Calculations on orthorhombic AuCuSn2 (Pmma) (+3% [010] uniaxial strain) with GGA-PBE yield a unit-cell edge length a of 5.438 Å, a cell length b of 4.350 Å, a c of 7.377 Å, a density ρ of 9.477 g/cc, an average nearest-neighbor distance of 2.727 Å and a minimum distance from Au to its nearest neighbors of 2.719 Å. With GGA-PBE, we obtain for monoclinic TiGeSi (C2/c) (+0.5% [100] uniaxial strain) a unit-cell edge length a of 4.958 Å, a cell length b of 8.464 Å, a c of 4.998 Å, a density ρ of 5.410 g/cc, an average nearest-neighbor distance of 2.590 Å and a minimum distance from Si to its nearest neighbors of 2.581 Å. With GGA-PBE, we obtain for tetragonal Fe4CoPt3 (I4/mmm) (biaxial ε∥ = +1.2%, (001) plane) a unit-cell edge length a of 3.857 Å, a c of 14.53 Å, a density ρ of 13.34 g/cc, an average nearest-neighbor distance of 2.626 Å, a minimum distance from Co to its nearest neighbors of 2.604 Å and a maximum distance from Co to its first-shell neighbors of 2.727 Å. With GGA-PBEsol, we obtain for monoclinic ordered Ba0.5Ca0.5TiO3 (Pm) a unit-cell edge length a of 3.879 Å, a cell length b of 5.553 Å, a c of 5.607 Å, a density ρ of 5.075 g/cc, an average nearest-neighbor distance of 2.017 Å and a conventional unit cell angle β of 90.06 °. With GGA-PBEsol, we obtain for ZrTi2PdSi4 (Pm) (+1.5% biaxial strain in the (010) plane) a unit-cell edge length a of 5.137 Å, a cell length b of 3.660 Å, a c of 6.591 Å, a density ρ of 5.441 g/cc, an average nearest-neighbor distance of 2.496 Å and a minimum distance from Pd to its nearest neighbors of 2.457 Å. Calculations on ScAlN2 (P3m1) with GGA-PBEsol yield a unit-cell edge length a of 3.313 Å, a c of 15.49 Å, a density ρ of 3.382 g/cc and an average nearest-neighbor distance of 1.948 Å. Calculations on orthorhombic ordered MoS1.5Se0.5 (Pmn21) (biaxial ε∥ = -3%, (010) plane) with PBE+D3(BJ) yield a unit-cell edge length a of 3.084 Å, a cell length b of 12.43 Å, a c of 5.335 Å, a density ρ of 5.962 g/cc, an average nearest-neighbor distance of 2.401 Å and a minimum distance from Mo to its nearest neighbors of 2.374 Å. Calculations on orthorhombic MnFeNiO4 (Imma) with PBE+U yield a unit-cell edge length a of 6.004 Å, a cell length b of 6.118 Å and a c of 8.212 Å. Calculations on hexagonal Zr3Si3N8 (P-6) (biaxial ε∥ = +1.6%, (0001) plane) with GGA-PBE yield a unit-cell edge length a of 8.533 Å, a c of 3.145 Å, a density ρ of 3.935 g/cc, an average nearest-neighbor distance of 1.857 Å, a minimum distance from Zr to its nearest neighbors of 2.018 Å and a maximum distance from Zr to its first-shell neighbors of 2.141 Å. With PBE+D3(BJ), we obtain for berndtite (stannic sulfide) (P-3m1) (biaxial ε∥ = -0.8%, (0001) plane) a unit-cell edge length a of 3.638 Å, a c of 5.840 Å, a density ρ of 4.536 g/cc, an average nearest-neighbor distance of 2.574 Å, a minimum distance from S to its nearest neighbors of 2.574 Å and a maximum distance from S to its first-shell neighbors of 2.574 Å. In experiments on unstrained SnS2 (berndtite, P-3m1), the density is 4.5 g/cm³ (synthetic). In experiments on unstrained SnS2 (hP3, P-3m1), a = 3.64 Å. Calculations on orthorhombic PrMn2Fe2Sn2 (Pnnm) with GGA-PBE yield a unit-cell edge length a of 7.152 Å, a cell length b of 8.453 Å and a c of 4.294 Å. With GGA-PBE, we obtain for La2Co2AlAs (P4mm) (+0.5% biaxial strain in the (001) plane) a unit-cell edge length a of 4.235 Å, a c of 7.075 Å, a density ρ of 6.511 g/cc, an average nearest-neighbor distance of 2.635 Å, a minimum distance from As to its nearest neighbors of 2.437 Å and a maximum distance from As to its first-shell neighbors of 2.437 Å. Calculations on hexagonal Cs3Rb3CoO4 (P63mc) with PBE+U yield a unit-cell edge length a of 9.440 Å and a c of 7.193 Å. With GGA-PBE, we obtain for rhombohedral VAl3O6 (R3) (biaxial ε∥ = -1%, (0001) plane) a unit-cell edge length a of 4.839 Å, a c of 13.39 Å, a density ρ of 4.181 g/cc, an average nearest-neighbor distance of 1.878 Å, a minimum distance from O to its nearest neighbors of 1.850 Å and a maximum distance from O to its first-shell neighbors of 2.069 Å. With GGA-PBE, we obtain for hexagonal MoSiC2 (P63mc) (under 6 GPa) a unit-cell edge length a of 3.083 Å, a c of 11.10 Å, a density ρ of 5.381 g/cc and an average nearest-neighbor distance of 1.919 Å. Calculations on monoclinic CoNi3Ge2Si2 (Pm) with GGA-PBEsol yield a unit-cell edge length a of 5.284 Å, a cell length b of 3.263 Å, a c of 5.728 Å, a density ρ of 7.338 g/cc, an average nearest-neighbor distance of 2.289 Å and a conventional unit cell angle β of 90.06 °. With r²SCAN, we obtain for monoclinic ZrTi6N7 (C2/m) (biaxial ε∥ = -0.8%, (001) plane) a unit-cell edge length a of 13.17 Å, a cell length b of 3.009 Å, a c of 7.476 Å, a density ρ of 5.756 g/cc, an average nearest-neighbor distance of 2.092 Å and a minimum distance from Ti to its nearest neighbors of 2.044 Å. With GGA-PBE, we obtain for orthorhombic BiSbO2Te2 (Cmmm) (under 4.5 GPa) a unit-cell edge length a of 7.267 Å, a cell length b of 11.66 Å, a c of 3.269 Å, a density ρ of 7.409 g/cc, an average nearest-neighbor distance of 2.430 Å and a minimum distance from O to its nearest neighbors of 2.129 Å. Calculations on rhombohedral PtCoOSe (R3m) (-3% [11-20] uniaxial strain) with GGA-PBE yield a unit-cell edge length a of 3.149 Å, a c of 20.08 Å, a density ρ of 10.31 g/cc, an average nearest-neighbor distance of 2.071 Å, a minimum distance from Co to its nearest neighbors of 2.045 Å and a maximum distance from Co to its first-shell neighbors of 2.248 Å. With GGA-PBEsol, we obtain for SrSnO3 (R-3) a unit-cell edge length a of 5.613 Å, a c of 16.09 Å, a density ρ of 5.771 g/cc, an average nearest-neighbor distance of 2.142 Å, a minimum distance from Sn to its nearest neighbors of 2.075 Å and a maximum distance from Sn to its first-shell neighbors of 2.128 Å. Measurements on SrSnO3 (perovskite, Pnma) find a density of 6.434 g/cm³ (from unit-cell volume). Calculations on monoclinic ordered In0.5Ga0.25Al0.25N (Cm) with GGA-PBE yield a unit-cell edge length a of 12.50 Å, a cell length b of 3.366 Å, a c of 5.830 Å, a density ρ of 5.852 g/cc, an average nearest-neighbor distance of 1.982 Å and a conventional unit cell angle β of 117.8 °. With GGA-PBE, we obtain for hexagonal Lu3Sm2Fe19B6 (P6/mmm) a unit-cell edge length a of 5.042 Å and a c of 17.09 Å. Calculations on trigonal HfWN (P31m) with r²SCAN yield a unit-cell edge length a of 5.302 Å, a c of 4.969 Å, a density ρ of 15.50 g/cc, an average nearest-neighbor distance of 2.134 Å, a minimum distance from N to its nearest neighbors of 2.075 Å and a maximum distance from N to its first-shell neighbors of 2.221 Å. With PBE+U, we obtain for Eu6Hf3Zr2S16 (I4/mmm) a unit-cell edge length a of 4.973 Å and a c of 54.55 Å.